| Crystal | Symmetry | Functional | Result |
|---|---|---|---|
| BaRh2Zn2 | I4/mmm | DFT-r2SCAN | shortest Rh–Zn distance 2.49 angstrom; shortest Ba–Rh distance 3.36 angstrom |
| RbSn2(PO4)3 | R-3, no. 148 | DFT-r2SCAN | shortest P–O distance 1.53 angstrom; shortest Sn–O distance 2.02 angstrom; shortest Rb–O distance 2.80 angstrom |
| intermetallic Y6RhPt5 | Immm, no. 71 | DFT-r2SCAN | shortest Y–Pt distance 2.95 angstrom; shortest Y–Rh distance 3.00 angstrom |
| Li2SnCl6 (lithium tin chloride) | P-31m, no. 162 | r²SCAN+rVV10 | shortest Sn–Cl distance 2.45 angstrom; shortest Li–Cl distance 2.54 angstrom |
| intermetallic Ba2Au4Zn3Sn | P-4m2, no. 115 | DFT-r2SCAN | shortest Au–Zn distance 2.61 angstrom; shortest Au–Sn distance 2.76 angstrom; shortest Ba–Au distance 3.46 angstrom |
| intermetallic TiMoRh6 | P4/mmm, no. 123 | DFT-r2SCAN | shortest Rh–Rh distance 2.68 angstrom; shortest Mo–Rh distance 2.69 angstrom; shortest Ti–Rh distance 2.70 angstrom |
| BaBeCl4 | P21/m | r²SCAN+rVV10 | shortest Be–Cl distance 2.01 angstrom; shortest Ba–Cl distance 3.10 angstrom |
| HfSnSe4 | C2/m | r²SCAN+rVV10 | shortest Hf–Se distance 2.67 angstrom; shortest Sn–Se distance 2.69 angstrom |
| Sc4GaC2Bi | P-6m2, no. 187 | DFT-r2SCAN | shortest Sc–C distance 2.26 angstrom; shortest Sc–Ga distance 3.00 angstrom; shortest Sc–Bi distance 3.21 angstrom |
| AgSe2 | Pa-3 | DFT-r2SCAN | shortest Se–Se distance 2.31 angstrom; shortest Ag–Se distance 2.76 angstrom |
| intermetallic MnAu6Zn12 | R-3, no. 148 | DFT-r2SCAN | shortest Au–Zn distance 2.59 angstrom; shortest Zn–Zn distance 2.65 angstrom; shortest Mn–Zn distance 2.68 angstrom |
| Zr4FeN2 (zirconium iron nitride) | Cmcm, no. 63 | DFT-r2SCAN | shortest Zr–N distance 2.25 angstrom; shortest Zr–Fe distance 2.55 angstrom |